First-principles data

Compound, System, Functional, Remark, C_Q (e²qQ/h) of ⁶⁷Zn [MHz], Electric field gradient asymmetry parameter
amorphous InGaZnO4, "Zn atom (bonded to 3 O and 1 H; to 4 O without the defect; 1.75 Å from the defect) at interstitial H (charge -1; as H on metal; nearest metals Ga at 1.6 Å, Zn at 1.7 Å, In at 2.9 Å, Zn at 3.0 Å and Zn at 3.5 Å)", DFT-r2SCAN, such values missed their lab check; a learned potential made the glass; usually not the lowest form at this charge; includes a lasting rearrangement of the glass, -24.7, 0.66